a-InGaZnO4 (low density, 5.53 g/cc), O atom (neighbours Ga at 1.87 Å (which has 4 O), Zn at 1.89 Å (4 O), In at 2.06 Å (5 O); 3.23 Å from the defect) at an O vacancy (charge 0; the missing O was bonded to 1 Ga and 3 Zn; nearest metals Zn at 1.7 Å, Ga at 1.8 Å, Zn at 2.2 Å, Zn at 3.3 Å and Zn at 3.5 Å) | LAK with a full core hole on r²SCAN geometries (remark: such values missed their lab check; a learned potential made the glass) | oxygen K-edge absorption threshold shift ΔE relative to the same atom in the absence of the defect -0.88 eV | O K-edge XAS spectral centroid relative to that of the same atom in the absence of the defect 0.25 eV